First-principles data

## Fe₉Rh₇ (space group Pm3̄m, cubic)
DFT-r2SCAN results
Fe 3d partial density of states at the Fermi level per eV per Fe atom: 0.81
Rh 4d partial density of states at the Fermi level per eV per Rh atom: 0.22

## C18H20N6O6 (space group P-1)
r²SCAN+rVV10 shifted to the HSE06 gap results
energy at which direct absorption first reaches 1 per micrometre: 4.11 eV
theoretical offset of the absorption onset above the band gap: 0.09 eV
energy at which direct absorption first reaches 10 per micrometre: 4.13 eV
589 nm absorption coefficient due to k-conserving transitions: 0.00 per μm
maximum theoretical PV efficiency for a 0.5-micrometer-thick absorber (direct absorption only): 0.0 %

## Rb2MoBr6 (space group Fm-3m)
r²SCAN+U+rVV10 results
density-of-states mass of conduction electrons: 0.95 m_0
effective density of states for electrons at T = 300 K: 2.3e+19 cm^-3
energy of the next same-spin conduction band above the lowest conduction band: 2.66 eV
energy offset to the CBM of the other spin channel: 1.40 eV
mh*: 2.4 m_0
DOS effective mass m*_DOS (holes): 3.1 m_0

## Hf4SnC2Te (space group P-6m2)
DFT-r2SCAN results
C11: 266 GPa
C12: 80.3 GPa
C13: 85.7 GPa
C33: 289 GPa
C44: 106 GPa